Simulation summary

With r²SCAN, we obtain for Cu₅O₁₂P₂ (#7) a dNN(P–O) of 1.51 angstrom and a dNN(Cu–O) of 1.80 angstrom.
With r²SCAN, we obtain for lithium bisulfide (#26) a dNN(H–S) of 1.34 angstrom and a dNN(Li–S) of 2.49 angstrom.
Calculations on TaNb2W2Mo4 (C2/m) with r²SCAN yield a distance between nearest molybdenum atoms of 2.69 angstrom, a dNN(W–Mo) of 2.70 angstrom, a distance between nearest niobium atoms of 2.76 angstrom and a dNN(Ta–Nb) of 2.79 angstrom.
With r²SCAN, we obtain for W₃Ta₄ (#8) a distance between nearest tungsten atoms of 2.74 angstrom and a dNN(Ta–W) of 2.75 angstrom.